Calculated properties

gaseous CH3SiCl(CH3)PH2 by ωB97X-D3(BJ) => dipole moment μ 1.54 D
shorted ferroelectric capacitor of (001)-oriented ZrO2 (space group Pca2_1) with SrO-terminated SrVO3(001) electrodes, 8 metal-cation planes, cubic perovskite SrVO3 coherently strained to the film, abrupt and single-domain, polarization relative to the cubic fluorite phase by spin-polarized r2SCAN+rVV10 on geometries relaxed without spin (remark: the same calculation in HSE06 missed its lab check; the electrode is strained by up to 6.3%; sensitive to spin) => Φn (P pointing toward the interface) 2.31 eV, hole SBH at the interface on the head side of the polarization vector 2.09 eV
dissociation step SiI3OH(a) → SiI3(a) + OH(a) on the Si-terminated (10-11) slab of hexagonal MoSi2 by rev-vdW-DF2 (remark: the surface itself rearranges) => O-Si bond length in the transition state (breaking bond) 1.74 Å, magnitude of the TS imaginary frequency with the slab atoms held fixed 89 cm⁻¹, q_ads(TS), net Bader charge -0.24 e, zero-point vibrational energy correction to the forward reaction barrier -0.01 eV
self-trapped holes (a peroxide at charge +2) in amorphous Ga-Zn oxide (Ga:Zn = 1:5), on atoms within a few Å of a valence-band-top O site, original O–Zn bonds 1.90/1.98/1.98/2.01 Å, Fermi level at the conduction band minimum, vs the pristine film by DFT (r2SCAN) (remark: a learned potential made the glass; not checked against measurements, and a related check on crystals missed; one site in one model; the holes would rather be in the valence band) => energy required to form the defect in charge state +2 2.91 eV
zinc-blende InP, P_{In}–Be_{In} pair, charge 0, Cs symmetry, local vibrational mode: the 8th highest of 13 found about its light atoms, mostly of atoms other than the defect's Be and P, in a phonon gap by DFT (r2SCAN) (remark: its lab check passed, but had no case like this; further local modes may be missing) => harmonic vibrational wavenumber 258 cm⁻¹
ZnSe (F-43m) with Sb on 6.25% of the Se sites (1.4×10²¹ cm⁻³), periodic array of neutral dopants, at the undoped r2SCAN lattice, no spin-orbit coupling by LAK on r2SCAN geometries (remark: not checked against measurements; its carriers are neither clearly free nor bound; the valence band edge is ill-defined) => calculated ε̄_p(min) − EV of the in-gap Sb p level, minority spin 0.34 eV, calculated E − EV at the bottom of the minority-spin Sb p gap level 0.12 eV, calculated E_top of the minority-spin Sb p gap level − E_VBM 0.61 eV, percent occupancy of the minority-spin Sb p level in the forbidden gap 74 %, Sb site projection of the spin-minority Sb p-derived gap state 41 %
cubic BN (F-43m) with Si on 1.56% of the B sites (1.3×10²¹ cm⁻³), periodic array of neutral dopants, at the undoped r2SCAN lattice, no spin-orbit coupling by LAK on r2SCAN geometries (remark: the same calculation in HSE06 missed its lab check) => calculated Δ(EC − EV) of the pristine host with the same density n of jellium-compensated electrons -0.022 eV, optical effective mass for the same electron doping modelled by a uniform neutralising background instead of dopants 0.425 m_e, bare plasma energy of the jellium-doped host at the same electron density 2.08 eV
C at the coincidence interface of Mo(110) with two sheets of graphene, one solute atom per 1.12 nm², matched at 16:22 surface cells, rotated by 6.2°, graphene strained by -0.1% and -2.6% by r2SCAN+rVV10 (remark: the same calculation in r2SCAN missed its lab check; an idealized interface, with no sites tried inside the graphene; may not be fully relaxed) => solute-induced change in the work of separation per solute atom in the Rice-Wang model, solute on the Mo side after fracture (negative = embrittling) 0.11 eV, W_sep(segregated) − W_sep(clean), solute on the Mo free surface 0.02 J/m²
amorphous In-Zn-O with In:Zn = 1:1, O atom (bonded to 3 In and 1 Zn; 3.97 Å from the defect) at an O vacancy with one H 3.6 Å away (charge -1; as H on metal; the missing O was bonded to 1 In and 3 Zn; the metals nearest to the vacant site are In at 2.0 Å, Zn at 2.1 Å, In at 2.4 Å, In at 2.6 Å and Zn at 3.1 Å) by DFT (r2SCAN) (remark: not checked against measurements; a learned potential made the glass; it may ionize in a larger cell; metals trap two of the electrons, and in HSE06 such forms are almost never as stable as charge +1; without the cell's charged background, about 0.2 eV higher per unit of positive charge; with the core hole its sign may differ) => initial-state O 1s core-level binding energy shift relative to the O average in the defect-free film 0.23 eV, initial-state O 1s core-level binding energy shift relative to the same atom in the defect-free structure -0.12 eV
monoclinic ZrO2 (space group P2_1/c), N_{O}–F_{O} pair, charge +1, spin 1/2, on the O site with 3 Zr at a mean 2.09 Å and the O site with 3 Zr at a mean 2.09 Å, about C1 symmetry, nucleus: N with 3 Zr at 2.13 to 2.20 Å, part of the defect and with the most spin by hybrid DFT (HSE06) (remark: this charge is never the stable one) => p contribution to the site's PAW-sphere spin magnetisation 0.516 electrons
antipolar orthorhombic (Pbca) Hf0.75Zr0.25O2 with Ge on 3.12% of the cation sites, stress-free, one quasi-random Hf23Zr8GeO64 cell by HSE06 on r2SCAN+rVV10 geometries (remark: not checked against measurements) => offset of the highest occupied level from that of the polar Pca2_1 phase, aligned at the anions 0.05 eV, lowest unoccupied level relative to that of the polar Pca21 phase, aligned at the anions -0.37 eV
Zn-doped wurtzite BeO with Zn on 50% of cation sites, zero stress, single Be24Zn24O48 SQS, homogeneous polarization switching via the nonpolar h-BN-like phase by DFT (r2SCAN) (remark: the same calculation in r2SCAN+rVV10 missed its lab check; real films switch at far lower fields) => Ec (intrinsic, max. path slope, forward) 31.6 MV/cm, ideal coercive field from the steepest point of the switching energy profile, backward 31.5 MV/cm